DFT results

MnFe(101) surface [P4/mmm], 7.9-Å-thick slab by DFT-LDA (remark: doubtful: it includes the strain energy of another functional's geometry) -> surface energy 3.10 J/m²
Fe₂CoPd(110) surface [P4/mmm], 3.8-Å-thick slab by EAM (force field) -> surface energy 1.76 J/m²
Ti₂Cu(001) surface [I4/mmm], 21.2-Å-thick slab by MACE-MPA-0 (machine-learned potential) -> surface energy 2.22 J/m²
ScCu₃In₂O₆(010) surface [C2/m], 14.8-Å-thick slab by DFT (PBEsol) -> surface energy 0.96 J/m²
AuNiSn(001) surface [I4/mmm], 12.5-Å-thick slab by DFT-LDA (remark: doubtful: it includes the strain energy of another functional's geometry) -> surface energy 0.99 J/m²
VNbN2 [P3m1], (11-20) surface, 9.3 Å film by DFT (PBE) -> surface energy 1.39 J/m²
Ta₂O₅(010) surface [Pmmn], 19.5-Å-thick slab by DFT (PBEsol) -> surface energy 0.75 J/m²
TaNbGa₆(110) surface [Cmme], 11.5-Å-thick slab by DFT (PBE) -> surface energy 1.21 J/m²